r²SCAN predicts that monoclinic TiV2C3 [#12] has an incompressibility of 302 GPa. r²SCAN predicts that trigonal YGa2Al [#164] has an incompressibility of 71 GPa. r²SCAN gives trigonal Ga8Sn3O16 [#164] an incompressibility of 42 GPa. r²SCAN predicts that Ti6NiPd [P4mm] has an incompressibility of 131 GPa. r²SCAN gives Ca4Sb6O19 [I23] an incompressibility of 111 GPa. r2SCAN+rVV10 predicts that CuInTeS [I212121] has an incompressibility of 62 GPa. r²SCAN gives CaAl3 [P63/mmc] an incompressibility of 63 GPa. r2SCAN+rVV10 gives R-Nb2O5 [C2/m] an incompressibility of 167 GPa.